Computed values

## 1T-HfS2 (P-3m1), interstitial C
DD-RSH-CAM results
remark: a lower state may be missing; a charge may not be stable; this method missed its lab check on levels
ZPL energy for hole capture by the -1 charge state: 1.05 eV
Franck–Condon shift for hole capture at charge -1: 0.70 eV
average phonon energy ⟨ħω⟩ for hole trapping at a defect of charge -1: 52 meV
ΔEb (classical, nonradiative hole capture, q = -1): 0.05 eV